Simulation summary

According to DFT-r2SCAN, cubic beryllium telluride (BeTe) in F-43m (in tension along [100], other stresses relaxed) has a σ$_{true}$ at 15% tensile strain of 12.4 GPa, a σ$_{true}$ at 17.5% tensile strain of 14.3 GPa, a σ$_{true}$ at 20% tensile strain of 16.1 GPa, a σ$_{true}$ at 22.5% tensile strain of 17.7 GPa, a σ$_{true}$ at 25% tensile strain of 19.2 GPa and a σ$_{true}$ at 27.5% tensile strain of 20.5 GPa.
According to LC-ωPBE-D3(BJ)/SMD//B3LYP-D4, hydrolysis of the Al–N bond in the AlN cluster model AlF$_{2}$(H$_{2}$O)-NHAl(OH)$_{2}$(H$_{2}$O) by H2O in aqueous solution (3 further explicit waters, in pure water, hydrolysis) (remark: this method missed its lab check; the metal has fewer neighbors than in many solids, so may react far more easily than its film; the metal may hold too few waters; ωB97M-V's barriers on metals are below measured ones; forms with a further bridge, which can be much lower, were left out) has a Δ‡G at 25 °C (greatest increase from the reactants or any preceding local minimum) of 62.1 kJ/mol and a decadic logarithm of the Eyring–Polanyi rate per bond in s⁻¹ at 25 °C in neat water of 1.9.
At the PBEsol on r2SCAN+rVV10 geometries level, a free-standing (001) film of 6 cation layers cut from polar orthorhombic (Pca21) Hf0.5Zr0.5O2 (polar axis c, Hf and Zr in alternate planes, 1×2 cell, with 2 × (OH⁻ added on the positive face and H⁺ added on the negative face), doped with 2 Ga for Hf and 1 O vacancy per 53 Å² cell, dopants in the outermost cation layer at the polarization's positive face) (remark: the same calculation in r2SCAN+rVV10 missed its lab check; the doped film is only metastable with the dopants in the middle; includes a lasting rearrangement of the host with the dopants in the middle; includes a rearrangement of a face with the dopants in the middle) shows a Ga segregation energy relative to the film centre, negative when favourable of -0.528 eV per Ga.
At the PBE0-D3(BJ)//ωB97X-D3(BJ) level, the gas-phase ion-pair formation e⁻ + LaCl3(NMe3) → LaCl3⁻ + NMe3⁺ + e⁻ (remark: not checked against measurements) shows a thermodynamic energy threshold E$_{thr}$ at 0 K of 7.58 eV.
According to DFT-r2SCAN, Fe substituting for La (Fe$_\text{La}$) in hexagonal lanthanum oxide in P-3m1 (net spin 7 μB at charge +2 and 6 μB at charge +1) (remark: the spin is unsure; the host itself traps this carrier about as well; this method missed its lab check) has a trap level E$_{t}$ − E$_{v}$ (2+/1+) of 0.05 eV and a trap depth E$_{c}$ − E$_{t}$ (2+/1+) of 4.17 eV.
According to LAK on r2SCAN geometries, an O atom (bonded to 3 Ga; 3.84 Å from the defect) at an O vacancy (charge 0; the missing O was bonded to 3 Ga; nearest metals Ga at 1.5 Å, Ga at 1.6 Å, Ga at 2.1 Å, Ga at 3.2 Å and Ga at 3.4 Å) in Ga$_{2}$O$_{3}$ in the amorphous phase (remark: such values missed their lab check; a learned potential made the glass) has a ¹⁷O quadrupole coupling C_Q (eQV_zz/h) of 6.40 MHz.
According to DD-PBE0 on HSE06 geometries, As on Si's site next to Cl on C's site in 4H-SiC in P63mc (4H polytype, charge +1, spin 1/2, on the hexagonal site of C and the hexagonal site of Si, about Cs symmetry, nucleus: Si with 4 C at 1.88 to 1.90 Å, 2.65 Å from the atom with the most spin, mean of 2 alike) has a ∫(ρ↑ − ρ↓) dV over the atom's Voronoi cell of 0.050 electrons.
According to RPBE//rev-vdW-DF2, Al(hfac)Cl2 adsorbed on Al/Cu-terminated θ-CuAl2(101) (hfac: hexafluoroacetylacetonate) (remark: the same calculation in rev-vdW-DF2 missed its lab check; the surface itself rearranges) has an adsorption energy, with more negative values meaning stronger binding of 0.15 eV and a formation energy with respect to solid Al and gas-phase HCl, H$_{2}$O, CH$_{4}$, HF and H$_{2}$ of 7.85 eV.
According to DD-r2SCAN, a Ga–vacancy defect pair (Ga$_\text{In}$–V$_\text{In}$) in bixbyite indium oxide (in its lowest form at each charge) (remark: not checked against measurements) has a V$_{rel}$ (q = 0) of -5.9 Å3.
At the PBEsol on rescaled r2SCAN geometries level, Ar at an interstitial site (Ar$_\text{i}$) in hexagonal pentatitanium trisilicide (Ti$_{5}$Si$_{3}$) in P6$_{3}$/mcm (most stable site, Ar next to 6 Ti, Ar taken from Ar gas) (remark: not checked against measurements) shows a heat of solution without zero-point correction of 4.45 eV and a ZPE-corrected solution energy (ZPE from r2SCAN) of 4.49 eV.
According to r2SCAN+rVV10, Ruddlesden-Popper Ba5Sn4O13 (stress-free) (remark: not checked against measurements) has a formation energy with respect to 4 perovskite BaSnO$_{3}$ + 1 rock-salt BaO of -456.2 meV per formula unit.
At the TASK on r2SCAN geometries level, heavily carbon-doped InAlP$_{2}$ (P-4m2) with 12.5% indium-site substitution (1.4×10²¹ cm⁻³) (ordered alloy, periodic array of neutral dopants, at the undoped r2SCAN lattice, site symmetry m, no spin-orbit coupling) (remark: not checked against measurements; another form is close in energy, and other methods may prefer it; the valence band edge is ill-defined) shows a calculated band centre of the majority-spin C p impurity band in the band gap above the VBM of 0.61 eV, a calculated lowest energy of the majority-spin C p-like state in the forbidden gap, measured from the valence-band maximum of 0.45 eV, a calculated upper edge of the majority-spin C p in-gap level relative to the VBM of 0.75 eV, an electron filling of the majority-spin carbon p level in the bandgap of 100 % and a C-projected weight of the majority-spin C p level within the bandgap of 32 %.
At the ωB97M-V/C-PCM//B3LYP-D4 level, the aqueous cleavage of the Si-O bond of SiF-O at a bridgehead of the cage Si(OSiH2O)3SiH (a cluster model of SiO2) by HF (3 further explicit waters, etchant at 1 mol/L, associative path) (remark: this method missed its lab check; the change with temperature is unreliable) shows a log10(k$_{Eyring}$/s⁻¹) per bond at 80 °C with 1 mol/L etchant of 1.9.
At the LAK with a full core hole on r2SCAN geometries level, an O atom (neighbours Ga at 2.04 Å (which has 5 O), In at 2.25 Å (6 O), In at 2.28 Å (6 O), In at 2.32 Å (6 O)) in amorphous In-Ga oxide (In:Ga = 2:1) (defect-free, quenched sample 6, 1 eV broadening, energy scale calibrated to ZnO's measured peak) (remark: such values missed their lab check; a learned potential made the glass) shows an O K-edge absorption onset at a cross section of 0.25 Mb of 531.48 eV, a center of gravity of the O K-edge absorption from 528 to 548 eV of 537.99 eV, an energy of the 1st of 2 peaks in the oxygen K-edge X-ray absorption spectrum of 533.6 eV and an O K-edge absorption peak energy (2nd of 2 peaks) of 538.0 eV.
According to DFT-r2SCAN, a freestanding [110]-oriented nanowire, 0.78 nm in diameter, of cubic ScAl in Pm-3m (12 atoms per repeat, as Al6Sc6) (remark: magnetic here, unlike the bulk, perhaps spuriously) has a largest local magnetic moment on any atom of 0.43 μ_B, a lowest site magnetic moment (largest moment taken as positive) of -0.06 μ_B and a net total of the atom-resolved magnetic moments (12-atom cell) of 0.99 μ_B.
At the DFT-r2SCAN level, Ho-doped tetragonal (P42/nmc) HfO$_{2}$ with Ho on 12.5% of cation sites and compensating vacancies on 3.12% of O sites (stress-free, one quasi-random Hf28Ho4O62 cell) (remark: the same calculation in r2SCAN+rVV10 missed its lab check; the tetragonal cell is distorted, and is tetragonal only on average) shows a ΔE relative to the polar Pca2_1 phase of -2.8 meV per formula unit.